Computed values

YHf4Mn5 (P4/mmm, tetragonal) by DFT (r2SCAN) → cell volume per atom 17.7 A^3/atom
La2Pt3Ag3 (Amm2), +3.6% biaxial strain in the (001) plane by DFT (PBEsol) → cell volume per atom 20.5 A^3/atom
HgInPSe (R3m, rhombohedral) by SOGGA → lowest Γ-point phonon frequency excluding acoustic modes (imaginary reported as negative) 28.80 1/cm
BaSbTe2F (P21/c) by r2SCAN+D3(BJ) → mh* (harmonic average over directions) 0.524 m_0
CeSi (Pnma, orthorhombic), -1.6% uniaxial strain along [010] by SevenNet-l3i5 (machine-learned potential) → strain-induced change in total energy 1.112 meV/atom, uniaxial stress σ (positive in tension) -0.963 GPa
HT-TiPtGe (Pnma) by DFT (PBEsol) (remark: without LO-TO splitting) → highest Γ-point phonon frequency 305 1/cm
Mg2HgZn2S5 (I-4m2) by PET-OMat-S+D3(BJ) (machine-learned potential) → lowest Γ-point phonon frequency excluding acoustic modes (imaginary reported as negative) 34.26 1/cm
TaTi3P2 (I4mm, tetragonal) by MS-PBEl → cell volume per atom 14.8 A^3/atom